DFT results

tetragonal Ag2 Cd1 Si1 Te4 in I-42m, #121 / r2SCAN+rVV10 / F_vib(50 K): 21 meV per atom / F_vib(100 K): 13 meV per atom / F_vib(200 K): -18 meV per atom / F_vib(298 K): -59 meV per atom / F_vib(600 K): -230 meV per atom / F_vib(1000 K): -516 meV per atom
monoclinic Ge1 O1 Se1 in P2_1/c, #14 / r2SCAN+rVV10 / F_vib(50 K): 51 meV per atom / F_vib(100 K): 47 meV per atom / F_vib(200 K): 30 meV per atom / F_vib(298 K): 4 meV per atom / F_vib(600 K): -115 meV per atom / F_vib(1000 K): -329 meV per atom
tsumoite (BiTe) / r2SCAN+rVV10 / F_vib(50 K): 13 meV per atom / F_vib(100 K): 3 meV per atom / F_vib(200 K): -33 meV per atom / F_vib(298 K): -80 meV per atom / F_vib(600 K): -271 meV per atom / F_vib(1000 K): -584 meV per atom
tetragonal Bi1 Ca2 O1 Sb1 Sr2 in I4mm, #107 / r2SCAN+rVV10 / F_vib(50 K): 27 meV per atom / F_vib(100 K): 22 meV per atom / F_vib(200 K): 0.0 meV per atom / F_vib(298 K): -33 meV per atom / F_vib(600 K): -179 meV per atom / F_vib(1000 K): -432 meV per atom
monoclinic Br2 Po2 Th1 in C2/m, #12 / r2SCAN+rVV10 / F_vib(50 K): 14 meV per atom / F_vib(100 K): 5 meV per atom / F_vib(200 K): -29 meV per atom / F_vib(298 K): -75 meV per atom / F_vib(600 K): -261 meV per atom / F_vib(1000 K): -567 meV per atom
monoclinic Gd1 Mo1 N3 in C2/c, #15 / r2SCAN meta-GGA / F_vib(50 K): 70 meV per atom / F_vib(100 K): 68 meV per atom / F_vib(200 K): 57 meV per atom / F_vib(298 K): 39 meV per atom / F_vib(600 K): -52 meV per atom / F_vib(1000 K): -226 meV per atom
triclinic F6 Ni1 V1 in P-1, #2 / r2SCAN+U / F_vib(50 K): 57 meV per atom / F_vib(100 K): 56 meV per atom / F_vib(200 K): 45 meV per atom / F_vib(298 K): 27 meV per atom / F_vib(600 K): -68 meV per atom / F_vib(1000 K): -250 meV per atom
C15 TaCr2 / r2SCAN meta-GGA / F_vib(50 K): 39 meV per atom / F_vib(100 K): 37 meV per atom / F_vib(200 K): 23 meV per atom / F_vib(298 K): -2 meV per atom / F_vib(600 K): -117 meV per atom / F_vib(1000 K): -330 meV per atom
Na2O2 in P-62m / r2SCAN meta-GGA / F_vib(50 K): 54 meV per atom / F_vib(100 K): 53 meV per atom / F_vib(200 K): 43 meV per atom / F_vib(298 K): 24 meV per atom / F_vib(600 K): -73 meV per atom / F_vib(1000 K): -258 meV per atom
Ta2Ni3S8 in Pbam / r2SCAN meta-GGA / F_vib(50 K): 47 meV per atom / F_vib(100 K): 45 meV per atom / F_vib(200 K): 33 meV per atom / F_vib(298 K): 12 meV per atom / F_vib(600 K): -92 meV per atom / F_vib(1000 K): -289 meV per atom
rhombohedral Cd4 S3 Te1 in R3m, #160 / r2SCAN+rVV10 / F_vib(50 K): 27 meV per atom / F_vib(100 K): 21 meV per atom / F_vib(200 K): -4 meV per atom / F_vib(298 K): -40 meV per atom / F_vib(600 K): -193 meV per atom / F_vib(1000 K): -455 meV per atom
CsLuCdTe3 in Cmcm / r2SCAN+rVV10 / F_vib(50 K): 15 meV per atom / F_vib(100 K): 5 meV per atom / F_vib(200 K): -28 meV per atom / F_vib(298 K): -74 meV per atom / F_vib(600 K): -258 meV per atom / F_vib(1000 K): -562 meV per atom
RbNa2AuO2 in Pnnm / r2SCAN meta-GGA / F_vib(50 K): 38 meV per atom / F_vib(100 K): 34 meV per atom / F_vib(200 K): 14 meV per atom / F_vib(298 K): -15 meV per atom / F_vib(600 K): -147 meV per atom / F_vib(1000 K): -380 meV per atom
cubic As3 Be3 Cl1 Li4 O12 in P-43n, #218 / r2SCAN meta-GGA / F_vib(50 K): 87 meV per atom / F_vib(100 K): 86 meV per atom / F_vib(200 K): 79 meV per atom / F_vib(298 K): 67 meV per atom / F_vib(600 K): -3 meV per atom / F_vib(1000 K): -148 meV per atom
rhombohedral B2 Fe1 In1 O6 in R-3, #148 / r2SCAN+U / F_vib(50 K): 99 meV per atom / F_vib(100 K): 98 meV per atom / F_vib(200 K): 92 meV per atom / F_vib(298 K): 81 meV per atom / F_vib(600 K): 15 meV per atom / F_vib(1000 K): -123 meV per atom
monoclinic Ag1 Cu1 Ga2 Se2 Te2 in C2, #5 / r2SCAN+rVV10 / F_vib(50 K): 24 meV per atom / F_vib(100 K): 17 meV per atom / F_vib(200 K): -8 meV per atom / F_vib(298 K): -45 meV per atom / F_vib(600 K): -201 meV per atom / F_vib(1000 K): -468 meV per atom
rhombohedral Fe1 Mg2 Nb1 O6 in R3, #146 / r2SCAN+U / F_vib(50 K): 71 meV per atom / F_vib(100 K): 70 meV per atom / F_vib(200 K): 64 meV per atom / F_vib(298 K): 51 meV per atom / F_vib(600 K): -25 meV per atom / F_vib(1000 K): -181 meV per atom
orthorhombic La1 Ni1 in Cmcm, #63 / r2SCAN meta-GGA / F_vib(50 K): 15 meV per atom / F_vib(100 K): 6 meV per atom / F_vib(200 K): -26 meV per atom / F_vib(298 K): -70 meV per atom / F_vib(600 K): -251 meV per atom / F_vib(1000 K): -551 meV per atom
InSb-IV in Cmcm, #63 / r2SCAN+rVV10 / F_vib(50 K): 14 meV per atom / F_vib(100 K): 5 meV per atom / F_vib(200 K): -29 meV per atom / F_vib(298 K): -75 meV per atom / F_vib(600 K): -261 meV per atom / F_vib(1000 K): -567 meV per atom
Ta2Si in I4/mcm / r2SCAN meta-GGA / F_vib(50 K): 41 meV per atom / F_vib(100 K): 38 meV per atom / F_vib(200 K): 22 meV per atom / F_vib(298 K): -3 meV per atom / F_vib(600 K): -123 meV per atom / F_vib(1000 K): -339 meV per atom
cubic C3 Cl1 O3 Tc1 in I-43m, #217 / r2SCAN+rVV10 / F_vib(50 K): 98 meV per atom / F_vib(100 K): 95 meV per atom / F_vib(200 K): 82 meV per atom / F_vib(298 K): 63 meV per atom / F_vib(600 K): -30 meV per atom / F_vib(1000 K): -204 meV per atom
Na2ZnPt2O6 in C2/m / r2SCAN meta-GGA / F_vib(50 K): 64 meV per atom / F_vib(100 K): 63 meV per atom / F_vib(200 K): 53 meV per atom / F_vib(298 K): 37 meV per atom / F_vib(600 K): -51 meV per atom / F_vib(1000 K): -222 meV per atom
trigonal Ca1 O6 Sn1 Te1 in P312, #149 / r2SCAN meta-GGA / F_vib(50 K): 72 meV per atom / F_vib(100 K): 70 meV per atom / F_vib(200 K): 62 meV per atom / F_vib(298 K): 47 meV per atom / F_vib(600 K): -34 meV per atom / F_vib(1000 K): -195 meV per atom
orthorhombic Ba1 Cu1 F1 O4 P1 in P2_12_12_1, #19 / r2SCAN meta-GGA / F_vib(50 K): 73 meV per atom / F_vib(100 K): 71 meV per atom / F_vib(200 K): 60 meV per atom / F_vib(298 K): 42 meV per atom / F_vib(600 K): -50 meV per atom / F_vib(1000 K): -225 meV per atom